{"formula": "bare Pt(111) facet", "case": "reaction TaCl5 → TaCl4* + Cl* (dissociative adsorption), surface supercell of 1.07 nm²", "xc": "transition-state theory on r²SCAN+rVV10", "remark": "this method missed its lab check on barriers; its electronic state is in doubt", "log₁₀ of the first-order rate constant for reaction from the adsorbed state, in s⁻¹, at 100 °C": 10.5, "log₁₀ of the first-order rate constant for reaction from the adsorbed state, in s⁻¹, at 200 °C": 11.1, "log₁₀ of the first-order rate constant for reaction from the adsorbed state, in s⁻¹, at 300 °C": 11.5, "log₁₀ of the first-order rate constant for reaction from the adsorbed state, in s⁻¹, at 400 °C": 11.7}